Calculated properties

With DFT (PBEsol), we obtain for vacancy-compensated antipolar Pbca-ZrO2 (3.12 cation% Gd, 3.12 cation% Ga, 1.56% of O sites vacant) (zero external stress, random alloy modelled by one Zr30GdGaO63 SQS) (remark: not checked against measurements) a total energy relative to the ferroelectric orthorhombic phase (Pca21) of -9.8 meV per formula unit.

With scalar-relativistic MP2, we obtain for the Ge + Os system (two neutral atoms in free space) (lowest potential curve found, separated-atom asymptote set to zero) (remark: not checked against measurements; lacks spin-orbit coupling, which matters here) a two-body interaction energy at 1 Å separation of 179.2 eV, a two-body interaction energy at 1.1 Å separation of 111.6 eV, a two-body interaction energy at 1.2 Å separation of 69.54 eV, a two-body interaction energy at 1.4 Å separation of 25.92 eV, a two-body interaction energy at 1.5 Å separation of 14.38 eV and a two-body interaction energy at 1.6 Å separation of 6.956 eV.

Calculations on the reaction O-H* + Hf(MeCp)2Me(OMe) → O-Hf(MeCp)2Me* + MeOH (Hf(MeCp)2Me(OMe) = methoxo(methyl)bis(methylcyclopentadienyl)hafnium) at a full inhibitor layer of bis(dimethylamino)dimethylsilane (bound by SiMe2(NMe2)2 + H* → SiC4H12N* + C2H7N; 2.1 per nm²) on amorphous SiO2 with 4.1 OH per 100 Å² of surface (10 Pa gas pressure, 1.45 nm² cell) with transition-state theory on r2SCAN+rVV10 (remark: not checked against measurements; one patch of a glass that a learned potential made; the slab has a lower form; with estimated vibrations) yield a log10 A (s⁻¹), reaction from the adsorbed state, 250 °C of 9.1 and a common logarithm of the forward reaction rate coefficient (per second, from the adsorbed state) at 250 °C of -4.8.

With rev-vdW-DF2, we obtain for CHCHCHC adsorbed on the W(110) surface a sum of net atomic Bader charges over the adsorbate of -1.86 e, a ΔWF on adsorption, 1.14 nm² per adsorbate of -0.38 eV and a highest harmonic vibrational frequency of the adsorbate of 3033 cm^-1.

With PBE0-D3(BJ)//ωB97X-D3(BJ), we obtain for the gas-phase dissociation TaHCl → TaH + Cl (remark: not checked against measurements; includes a large, rough spin-orbit shift; a ground state's spin is unsure) a 0 K bond dissociation energy of 5.02 eV.

Calculations on an added F atom (bonded to 2 Hf at 2.02 to 2.10 Å with an angle of 108°; 2.6 Å into the monoclinic HfO2(010) from the electrode's outer plane) at interstitial F (2.6 Å into the monoclinic HfO2(010) from the electrode's outer plane) in a stack of monoclinic HfO2(010) sandwiched between TiN(001) electrodes with an excess of 3.7 O atoms/nm² with LAK ΔSCF on r2SCAN geometries (remark: atoms' shifts narrowly missed their lab check; one small model of the interface; includes a wider rearrangement of the stack; the oxide's binding energies are probably too high) yield a Fermi-level-referenced F 1s binding energy (calibrated with one measured line) of 685.17 eV.

With HSE06 on r2SCAN+rVV10 geometries, we obtain for the polar o-phase of HfO2 (Pca2₁) ((101) thin film under 0% biaxial strain) (remark: not checked against measurements) a calculated energy band gap of 6.14 eV.

Calculations on the Lu + Au system (two neutral atoms in free space) (lowest potential curve found, separated-atom asymptote set to zero) with scalar-relativistic ωB97M-V (remark: not checked against measurements) yield a two-body interaction energy at 1 Å separation of 291.2 eV, a two-body interaction energy at 1.1 Å separation of 179.8 eV, a two-body interaction energy at 1.2 Å separation of 112.9 eV, a two-body interaction energy at 1.3 Å separation of 71.66 eV, a two-body interaction energy at 1.4 Å separation of 45.58 eV and a two-body interaction energy at 1.5 Å separation of 28.83 eV.

With scalar-relativistic r2SCAN, we obtain for an isolated pair of neutral Cd and Lu atoms (lowest electronic state found, relative to the separate atoms) (remark: not checked against measurements) a two-body interaction energy at 0.4 Å separation of 7660.1 eV, a two-body interaction energy at 0.45 Å separation of 5293.6 eV, a two-body interaction energy at 0.5 Å separation of 3722.1 eV, a two-body interaction energy at 0.6 Å separation of 1991.5 eV, a two-body interaction energy at 0.7 Å separation of 1135.4 eV and a two-body interaction energy at 0.8 Å separation of 662.6 eV.

With DFT (PBEsol), we obtain for TiO2 in the rutile structure with La on 1 of the Ti sites and Cl on 1 of the O sites in 8 formula units (zero-stress geometry, most favorable configuration found, SG Imm2, directions from the ideal rutile cell, a ≤ b) (remark: the same calculation in r2SCAN+rVV10 missed its lab check; the cell is polar, so this may be a frozen ferroelectric's response; undoped rutile TiO2 comes out much too soft) a soft phonon frequency for polarization along a of 71 cm^-1, a frequency of the soft mode polarized along b of 71 cm^-1, a c-axis soft-mode frequency of 155 cm^-1, a soft-mode share of the a-axis lattice permittivity of 0.31, a Δε_soft/ε_ion along b of 0.31 and a relative weight of the soft mode in the phonon part of the permittivity (E ∥ c) of 0.11.

Calculations on the gas-phase dissociative electron attachment e⁻ + GaMe(NMe2)2 → GaMe(NMe2)⁻ + NMe2 with B2GP-PLYP-D3(BJ)//ωB97X-D3(BJ) (remark: not checked against measurements) yield a thermochemical reaction threshold ΔE(0 K) of 2.05 eV.

With transition-state theory on r2SCAN+rVV10, we obtain for the reaction Si-H* + Hf(NEtMe)4 → Si-Hf(NEtMe)3* + HNEtMe (ligand exchange on a hydrogen-ended surface) on H-terminated Si0.5Ge0.5(100)-(2×1) with one H per dimer atom (lateral cell area of 1.22 nm²) (remark: not checked against measurements; a lower path may exist; one random arrangement of the alloy; the products lie above the transition state) a log10 k (s⁻¹) for barrier crossing from the adsorbed state, 100 °C of 5.1, a log10 k (s⁻¹) for barrier crossing from the adsorbed state, 200 °C of 6.7, a log10 k (s⁻¹) for barrier crossing from the adsorbed state, 300 °C of 7.7 and a log10 k (s⁻¹) for barrier crossing from the adsorbed state, 400 °C of 8.5.

Calculations on AlMe2Cl on the (0001) face of bare Ru (non-dissociative adsorption, θ = 0.99 nm⁻²) with RPA@PBEsol//r2SCAN+rVV10 (remark: not checked against measurements; counts from the monomer, though the vapour can be largely dimers; at best metastable, as a reacted form is lower in r2SCAN+rVV10) yield an adsorption energy, defined as E(adsorbate/surface) − E(surface) − E(free adsorbate) of -1.55 eV.

With HSE06 hybrid DFT, we obtain for hydrogen interstitial close to the amorphous HfO2/amorphous SiO2 interface (0.5 Å inside a-SiO2 from interface 2, coordinated by 1 O (q = +1) or 1 Si (q = -1)) (remark: one site in one model; the H stays a proton, with its electrons on the stack's own atoms; this method missed its lab check) a defect effective U parameter centered on charge state 0 of -3.04 eV.

Calculations on an O atom (bonded to 1 In and 2 Zn; to 1 In, 1 Ga and 2 Zn without the defect; 2.90 Å from the defect) at an O vacancy (charge 0; the missing O was bonded to 1 In, 1 Ga and 1 Zn; nearest metals Ga at 1.6 Å, In at 2.4 Å, Zn at 2.5 Å, Zn at 2.8 Å and In at 3.0 Å) in amorphous InGaZnO4 (cooled at 270 K/ps) with HSE06 on r2SCAN geometries (remark: such values missed their lab check; a learned potential made the glass; it may ionize in a larger cell) yield a C_Q(¹⁷O) of 4.12 MHz.

With r2SCAN meta-GGA, we obtain for the (32-54) twin boundary of WC-structured TaN (remark: not checked against measurements) an ideal work of separation referenced to relaxed pristine surfaces of 3.74 J/m2 and a bulk W_sep on the GB planes of 6.96 J/m2.

Calculations on C at the coincidence interface of Cu(111) with Ru(0001) (one solute atom per 0.72 nm², matched at 13:12 surface cells, rotated by 16.1°, Ru strained by -2.7% and -2.7%) with DFT (PBEsol) (remark: not checked against measurements; an idealized interface, with no sites tried inside the Ru) yield an energy change on moving the solute from an interstitial site in bulk Cu to the most stable segregation site of -1.99 eV.

With r2SCAN meta-GGA, we obtain for diffusion of the interstitial H along the Σ5 (310)[001] symmetric tilt grain boundary in rock-salt TiN (remark: not checked against measurements) an activation energy for migration along [001] of 1.34 eV, an activation energy for migration along [1-30] of 1.72 eV, a minimum migration barrier over directions, relative to the bulk value of 1.05 eV and a migration barrier in the easiest direction minus the bulk's, plus the segregation energy of -1.51 eV.

Calculations on MoOCl adsorbed on the Mo/N-terminated (001) surface of β-Mo2N with r2SCAN+rVV10//rev-vdW-DF2 (remark: the same calculation in rev-vdW-DF2 missed its lab check) yield an energy of adsorption (negative = exothermic) of -5.95 eV and a ΔE_form (ref. Mo(s), HCl(g), H2O(g), H2(g)) of -2.68 eV.

With ωB97M-V//ωB97X-D3(BJ), we obtain for the gas-phase reaction SiH2I2 + CH3OH → SiH2IOCH3 + HI (remark: this method missed its lab check on activation energies; a lower saddle may exist) an activation enthalpy ΔH‡ at 298 K for the singlet pathway from isolated reactants of 44.6 kJ/mol.

With HSE06 on r2SCAN+rVV10 geometries, we obtain for a freestanding (110)-oriented monoclinic ZrO2 (P21/c) thin film with a thickness of 6 cation layers (adsorbate-free) (remark: this method missed its lab check; the k-mesh can miss a band edge) an ionisation energy from the bulk band edge (mean of both faces) of 6.72 eV.

With rev-vdW-DF2, we obtain for AlH2Cl adsorbed on Al-terminated γ-TiAl(110) (remark: a bond is so stretched that an adsorbate may be little more than its pieces) a shortest adsorbate-to-substrate Al–Ti bond distance of 2.64 Å, a shortest bond between an Al atom of the adsorbate and an Al atom of the surface of 2.77 Å, a shortest adsorbate-to-substrate H–Ti bond distance of 1.83 Å, a shortest adsorbate-to-substrate H–Al bond distance of 1.77 Å, an Al–Cl bond length in the adsorbate of 2.14 Å and an Al–H bond length in the adsorbate of 1.81 Å.

Calculations on the gas-phase reaction TeHF → Te + HF with PBE0-D3(BJ) (remark: not checked against measurements; the products need a change of spin) yield a one-step enthalpic barrier at 298 K of 178.1 kJ/mol and a single-step entropy of activation, ΔS‡, at 298 K and 1 bar of 0 J/(mol K).

Calculations on the N + As system (two neutral atoms in free space) (lowest electronic state found, head-on collision, vs. center-of-mass energy) with scalar-relativistic ωB97M-V (remark: not checked against measurements) yield an internuclear separation at closest approach for E = 1 eV of 1.273 Å, an internuclear separation at closest approach for E = 3 eV of 1.236 Å, an internuclear separation at closest approach for E = 10 eV of 1.147 Å, an internuclear separation at closest approach for E = 30 eV of 1.009 Å, an internuclear separation at closest approach for E = 100 eV of 0.799 Å and an internuclear separation at closest approach for E = 300 eV of 0.580 Å.

Calculations on an isolated pair of neutral N and Bi atoms (lowest electronic state found, relative to the separate atoms) with scalar-relativistic MP2 (remark: not checked against measurements) yield a two-body interaction energy at 0.3 Å separation of 3732.3 eV, a two-body interaction energy at 0.35 Å separation of 2527.4 eV, a two-body interaction energy at 0.4 Å separation of 1779.5 eV, a two-body interaction energy at 0.45 Å separation of 1290.0 eV, a two-body interaction energy at 0.5 Å separation of 953.2 eV and a two-body interaction energy at 0.6 Å separation of 539.0 eV.

With rev-vdW-DF2, we obtain for the reaction cyclo[C(CHC)CHCHCHCH]* → CHCHCHC(CH)CHC* on Rh(111) precovered with 3.0 I per nm² (lateral cell area: 1.01 nm²) a d_TS(C–C) of the breaking bond of 2.00 Å, a magnitude of the TS imaginary frequency with the slab atoms held fixed of 450 cm^-1, a net atomic Bader charges summed over the adsorbate in the transition state of -0.65 e and a zero-point energy correction to the forward activation energy of -0.07 eV.

Calculations on the gas-phase reaction Al(CH3CH(CH2)CH3)2(MeCp) → Al(CH3CH(CH2)CH3)(MeCp)(CH3) + CH3CHCH2 with CCSD(T)//PBE0-D3(BJ) (remark: the same calculation in ωB97M-V missed its lab check on main-group barriers; a bond opens before this saddle, over an unknown barrier) yield an enthalpy barrier at 298 K for one step of 177.4 kJ/mol.

Calculations on an ordered monolayer of the thiol C8H18S (R-SH → RS* + ½ H2, R = octyl) on adsorbate-free Cu(100) surface (3.94 molecules per square nanometre, with 1 in the computational cell) with rev-vdW-DF2 (remark: without the metal adatoms that real thiolates bind) yield a number of gauche defects in the tails of 0 per cell, a number of adsorbate–surface bonds averaged over the molecules of 4 per molecule and an avg. bond length, adsorbate S to substrate Cu of 2.39 Å.

Calculations on the vapor-phase abstraction reaction of SiH3N(CH3)2 with chlorine atoms producing SiH2N(CH3)2 and HCl with PW6B95-D3(BJ)//ωB97X-D3(BJ) yield an enthalpy of reaction at 298 K of -64.5 kJ/mol.

Calculations on an O atom (bonded to 2 In and 2 Ga; 2.55 Å from the defect) at an O vacancy holding one H (charge +1; as H on metal; the missing O was bonded to 1 In and 3 Ga; nearest metals Ga at 2.0 Å, In at 2.3 Å, Ga at 2.4 Å, Ga at 2.9 Å and In at 3.6 Å) in amorphous indium gallium oxide with an atomic In:Ga ratio of 1:5 with r2SCAN meta-GGA (remark: such values missed their lab check; a learned potential made the glass) yield a C_Q(¹⁷O) of -3.49 MHz and an asymmetry parameter of the nuclear quadrupole interaction of 0.48.

With ωB97M(2)//ωB97M-V, we obtain for the gas-phase reaction SiH3OC(CF3)(CHC(CF3)(O)) → SiHOC(CF3)(CHC(CF3)(O)) + H2 (remark: the same calculation in ωB97M-V missed its lab check on main-group barriers) an enthalpy barrier at 298 K for one step of 268.7 kJ/mol.

Calculations on an O atom (bonded to 1 In, 1 Ga and 2 Zn at 1.79 to 2.41 Å) in a-In–Ga–Zn–O with cation ratio In:Ga:Zn = 1:3:2 (sample 5, generated by quenching, no defect introduced) with LAK on r2SCAN geometries (remark: such values missed their lab check; a learned potential made the glass) yield a C_Q(¹⁷O) of -3.29 MHz.